Calculated properties

* BaIrF6 (space group R-3m): DFT (r2SCAN) (remark: doubtful) lowest optical phonon at the zone centre (negative if imaginary) -911.8 cm⁻¹
* trigonal InGa₃P₃Sb (space group P3m1, no. 156), at 1 GPa: SOGGA lowest optical phonon at the zone centre (negative if imaginary) 38.91 cm⁻¹
* hexagonal Cu₃Ag₃Al₂ (space group P6̄2m, no. 189): EAM (force field) lowest optical phonon at the zone centre (negative if imaginary) 41.26 cm⁻¹
* trigonal Pt₃Se₄Te₂ (space group P3m1, no. 156), at 1 GPa: r2SCAN+D3(BJ) lowest optical phonon at the zone centre (negative if imaginary) 33.92 cm⁻¹
* tetragonal YCo₂SiAs (space group I4mm, no. 107), on the lattice of YCo2SiP: SevenNet-l3i5 (machine-learned potential) lowest optical phonon at the zone centre (negative if imaginary) 157.7 cm⁻¹
* cubic AlSb (space group F4̄3m, no. 216), +1% uniaxial strain along [110]: DFT-PBEsol lowest optical phonon at the zone centre (negative if imaginary) 308.7 cm⁻¹, mean lattice thermal conductivity at 300 K 42.61 W/(m K), mean lattice thermal conductivity at 300 K with a single isotope of each element 43.68 W/(m K) [experimental value: unstrained AlSb (zincblende, F-43m): thermal conductivity = 0.56 W/(cm K) (polycrystal, 300 K, large grain)]
* tetragonal In₄GeSb₂Se (space group I4̄2m, no. 121): DFT (r2SCAN) lowest optical phonon at the zone centre (negative if imaginary) 42.28 cm⁻¹
* tetragonal Cs₂GaF₅ (space group P4/mmm, no. 123): DFT (r2SCAN) lowest optical phonon at the zone centre (negative if imaginary) 54.58 cm⁻¹, mean electronic relative permittivity 2.043, long-wavelength refractive index (mean over directions) 1.429, birefringence (extraordinary less ordinary index) 0.034
* tetragonal Ag₂HgGeS₄ (space group I4̄2m, no. 121), -1% biaxial strain in the (001) plane: hybrid DFT (HSE06) lowest optical phonon at the zone centre (negative if imaginary) 29.80 cm⁻¹
* CdZn3S3Te (space group P3m1), +1.5% uniaxial strain along [1-100]: PET-MAD-S 1.6 (machine-learned potential) lowest optical phonon at the zone centre (negative if imaginary) 40.57 cm⁻¹
* tetragonal K₂HgSnSe₄ (space group I4̄2m, no. 121), +3% biaxial strain in the (001) plane, other dimensions held: PET-MAD-S 1.6 (machine-learned potential) lowest optical phonon at the zone centre (negative if imaginary) 32.76 cm⁻¹
* orthorhombic CdZn₃O₄ (space group Pmm2, no. 25): DFT (r2SCAN) lowest optical phonon at the zone centre (negative if imaginary) 66.93 cm⁻¹, mean lattice thermal conductivity at 300 K 15.25 W/(m K), mean lattice thermal conductivity at 300 K with a single isotope of each element 16.19 W/(m K)